Within r²SCAN+rVV10, Cs2TlInCl6 in P21/c is found to have an energy of formation of -1.8 eV per atom. Within r²SCAN+rVV10, BaCd2I6 in Pmmn is found to have a density of 4.85 g/cm³ and a cohesive energy of 2.61 eV/atom. Within DFT-PBE, Zr3Tc2Zn in P-3m1 (wavelength: 633, thickness: 10) is found to have a least plasma energy over polarisations of 3.94 eV, a reflectance at 633 nm of 58 %, a plasmonic quality −ε1/ε2 at 633 nm of 0.00, a lightness L* of 81, a redness a* of 1 and a yellowness b* of -1. NaPF6 (sodium hexafluorophosphate) in P6_3 was studied in r²SCAN+rVV10 (remark: without LO-TO splitting), where its top optical phonon equals 889 cm⁻¹.